Simulation summary

Calculations on the (1 0 0) face of MgHfZn in P4/nmm (9.6 Å thick film) with DFT-HSE06 yield a computed band gap of 0.00 eV. Calculations on the (0 1 0) face of FePd5 in Cmmm (11.4 Å thick film) with DFT-HSE06 yield a computed band gap of 0.00 eV.